With r²SCAN, we obtain for the MnCo2As (130) surface in I-4 a surface energy γ of 1.07 J/m^2. With r²SCAN, we obtain for ZrNbMoN2 in P4/nmm an incompressibility of 279 GPa. Calculations on BaGa2TiO6 in C2/m with r²SCAN yield a magnetic moment per atom of 0.00 μB per atom. With r²SCAN, we obtain for Mn4Ni3As4 in P-43m an incompressibility of 114 GPa. With rev-vdW-DF2, we obtain for Ta2S5 in C2/m an average volume per atom of 22.0 Å³ per atom. With r2SCAN+U, we obtain for Al2RuVO6 in C2 an average volume per atom of 9.3 Å³ per atom. With r²SCAN, we obtain for V3PtC2 in P63/mmc a G-modulus of 119.7 GPa and a Young's modulus of 312 GPa. Calculations on the (201) surface of Sr2La2Mn3AlSi4B12 in C2 with r²SCAN yield a surface energy γ of 1.35 J/m^2. With r²SCAN, we obtain for Na2HgSn in Cmcm a formation energy per atom of -0.26 eV per atom. With r²SCAN, we obtain for BaSrHf2N4 in P4/nmm a calculated band gap of 1.79 eV. Calculations on CaRuO5 in P-1 with r²SCAN yield a highest magnetic moment on any atom of 0.85 μB, a μ_0M_s of 0.00 T and an E(lowest non-FM order) − E(FM) of -20 meV per magnetic atom. Calculations on VSb3S6 in C2/m with r2SCAN+rVV10 yield a formation energy per atom of -0.54 eV per atom. With G0W0 with spin-orbit coupling, we obtain for CsZnSb in P63/mmc a calculated band gap of 1.08 eV. Calculations on TiTaN3 in R3c with r2SCANh yield a calculated min. direct gap of 2.16 eV, a calculated band gap with SOC of 2.07 eV, a crystallographic density Dx of 8.23 g/cm3 and a decomposition energy ΔEd (compound minus competing phases) of 127 meV per atom. Calculations on ZnNiTiO(PO4)2 in Pnma with r2SCAN+U (remark: the magnetic order is undecided) yield a highest magnetic moment on any atom of 1.71 μB, a μ_0M_s of 0.14 T and an E(lowest non-FM order) − E(FM) of 0.0 meV per magnetic atom. Calculations on NiGeWO6 in P21/c with r2SCAN+U yield an average volume per atom of 10.4 Å³ per atom. With r2SCAN+rVV10, we obtain for the Cu3GaTe4 (101) surface in I-42m a surface energy γ of 0.59 J/m^2. In the lab, AlAs (F-43m) shows a density of 3.732 g/cm³ (sphalerite, 293 K, X-ray density) and a cohesive energy of 3.78 eV per atom (bulk 3D crystal). Calculations on zinc-blende aluminum arsenide with r2SCAN+rVV10 yield a crystallographic density Dx of 3.72 g/cm3 and a cohesive energy of the solid of 4.01 eV per atom. Calculations on Ni2SbP in P21/c with r2SCAN+rVV10 yield a crystallographic density Dx of 7.72 g/cm3, a decomposition energy ΔEd (compound minus competing phases) of 56 meV per atom, a cohesive energy of the solid of 4.39 eV per atom and a DOS at the Fermi level of 0.42 per eV per atom. Calculations on Mn3Cu in P4/nmm with r²SCAN yield an incompressibility of 97 GPa. With r2SCAN+rVV10, we obtain for Ti2RuO7 in P21/c a crystallographic density Dx of 4.85 g/cm3, a decomposition energy ΔEd (compound minus competing phases) of 68 meV per atom, a cohesive energy of the solid of 5.99 eV per atom and a DOS at the Fermi level of 0.14 per eV per atom. With r2SCAN+DMFT at 600 K with a fixed double counting, paramagnetic, we obtain for La2TcC2 in Pnma a band gap of the paramagnetic state from DMFT of 0.0 eV, a DMFT quasiparticle mass enhancement m*/mb of 1.03, a coefficient of the T-linear electronic heat capacity per formula unit in DMFT of 5.5 mJ/(mol K²), a largest single-axis instantaneous local moment from dynamical mean-field theory of 1.67 μB and a largest long-time local moment (z component, paramagnetic DMFT) of 0.05 μB. With r2SCAN+rVV10, we obtain for La2Co2S5 in Cmc21 a highest magnetic moment on any atom of 2.44 μB and a μ_0M_s of 0.00 T. Calculations on CuFe3O6 in Ia-3 with HSE06 yield a highest magnetic moment on any atom of 3.97 μB and a μ_0M_s of 0.00 T.